When GaCuTeSe in Cc is calculated with r2SCAN + SOC (remark: The undoped crystal's own electrons and holes change the coefficient by 10 μV/K or more up to 10¹⁹ per cm³ at 900 K, and the second set's often at heavier doping and lower temperature too. Those values hang on the gap, and on giving electrons and holes the same relaxation time. r2SCAN usually makes a gap too narrow. HSE06 gives these bands a gap of 1.26 eV), the thermopower of the undoped material at 300 K assuming DOS-proportional scattering is -1021 μV K⁻¹, the thermopower of the undoped material at 600 K assuming DOS-proportional scattering is -512 μV K⁻¹ and the thermopower of the undoped material at 900 K assuming DOS-proportional scattering is -334 μV K⁻¹.

We ran r2SCAN + SOC on n-type conduction in Ga2YBO6 in C2/c and found that its peak thermoelectric power factor per relaxation time at 300 K is 2.8 ×10¹⁰ W/(m K² s), its peak thermoelectric power factor per relaxation time at 600 K is 7.7 ×10¹⁰ W/(m K² s) and its peak thermoelectric power factor per relaxation time at 900 K is 14 ×10¹⁰ W/(m K² s).

When MgCa4Te5 in R-3m is calculated with r2SCAN+rVV10 (remark: without LO-TO splitting), the top zone-centre optical mode is 245 1/cm.

We ran r²SCAN on Ca4SiN4 in P21/c (for T = 300 K) and found that its frequency at which the normalised accumulated lattice thermal conductivity for 100 nm crystallites reaches 50% is 78 1/cm and its frequency at which the normalised accumulated lattice thermal conductivity for 100 nm crystallites reaches 90% is 242 1/cm.

We ran r2SCAN+rVV10 on Sr2SiTe2S2 in P21/m (for T = 600 K) and found that its cubic-to-harmonic force ratio in percent at classical thermal displacements is 26, its 100 × τ_4ph⁻¹/τ_total⁻¹ for heat-carrying modes is 19 and its 100 × κ_C/(κ_P + κ_C) is 25.

When n-type conduction in Ga4Y2Sr6O15 in C2 is calculated with r2SCAN + SOC, the peak thermoelectric power factor per relaxation time at 300 K is 2.7 ×10¹⁰ W/(m K² s), the peak thermoelectric power factor per relaxation time at 600 K is 7.3 ×10¹⁰ W/(m K² s) and the peak thermoelectric power factor per relaxation time at 900 K is 13 ×10¹⁰ W/(m K² s).

When HgCdTe2 in Cm is calculated with r2SCAN+rVV10, the mean phonon frequency ⟨ω⟩ for Hg atoms is 58 1/cm, the mean phonon frequency ⟨ω⟩ for Cd atoms is 94 1/cm and the mean phonon frequency ⟨ω⟩ for Te atoms is 107 1/cm.

When Ca5Si3 in I4/mcm is calculated with r2SCAN + SOC (remark: The undoped crystal's own electrons and holes change the coefficient by 10 μV/K or more up to 10²¹ per cm³ at 300 K, up to 10²¹ at 600 K and up to 10²¹ at 900 K, and the second set's often at heavier doping and lower temperature too. Those values, of which some even have their sign reversed, hang on the overlap, and on giving electrons and holes the same relaxation time. r2SCAN can close a real gap. HSE06 gives these bands no gap), the undoped electrical conductivity over relaxation time at 300 K is 14 ×10¹⁸ per Ω m s, the undoped electrical conductivity over relaxation time at 600 K is 19 ×10¹⁸ per Ω m s and the undoped electrical conductivity over relaxation time at 900 K is 25 ×10¹⁸ per Ω m s.

We ran r2SCAN+U on Ag2Ni3F8 in C2/m and found that its rms vibrational amplitude of silver along a single axis at T = 298 K is 0.128 Å, its rms vibrational amplitude of nickel along a single axis at T = 298 K is 0.100 Å and its rms vibrational amplitude of fluorine along a single axis at T = 298 K is 0.120 Å.

We ran PBEsol on HSE06 bands + SOC on holes in HfO2 in P42/nmc (remark: The mobility isn't shown to be converged with the carriers' mesh of wavevectors; Its two meshes differ by a factor of 1.5 or more, so the mobility and what follows from it may be far off; At their thermal speed the carriers would travel less than 0.5 nm between collisions, so transport in bands, which the calculation assumes, doesn't hold) and found that its drift mobility μ_d at T = 300 K is 3.9 cm² V⁻¹ s⁻¹, its μ_w (300 K) is 46 cm² V⁻¹ s⁻¹, its diffusion coefficient D at 300 K is 0.10 cm²/s, its transport lifetime τ_tr at 300 K is 4.4 fs, its conductivity effective mass at 300 K is 2.0 m₀ and its multivalley density of states effective mass (300 K) is 5.1 m₀.

When V3CrGaSe8 in R3m (for T = 600 K) is calculated with r²SCAN, the lattice thermal conductivity along the a axis within a single 100 nm grain is 1.9 W/(m K), the lattice contribution to the thermal conductivity along b within one grain of size 100 nm is 1.9 W/(m K) and the lattice thermal conductivity along the c axis within a single 100 nm grain is 1.8 W/(m K).

We ran HSE06 + SOC on n-type conduction in gallium(III) telluride in Imm2 and found that its thermopower at 600 K for a doping level of 1e+18 cm⁻³ is -588 μV K⁻¹, its thermopower at 600 K for a doping level of 1e+19 cm⁻³ is -392 μV K⁻¹, its thermopower at 600 K for a doping level of 1e+20 cm⁻³ is -208 μV K⁻¹ and its thermopower at 600 K for a doping level of 1e+21 cm⁻³ is -84 μV K⁻¹.